With LAK on r2SCAN geometries, we obtain for an O atom (bonded to 1 In and 2 Ga; 3.55 Å from the defect) at interstitial H (charge -1; as a hydroxyl; nearest metals Ga at 2.6 Å, Zn at 2.6 Å, Zn at 2.8 Å, In at 2.9 Å and In at 3.1 Å) in amorphous InGaZnO<sub>4</sub> (remark: such values missed their lab check; a learned potential made the glass; metals trap two of the electrons, and in HSE06 such forms are almost never as stable as charge +1) a NQCC C_Q for ¹⁷O of 5.70 MHz.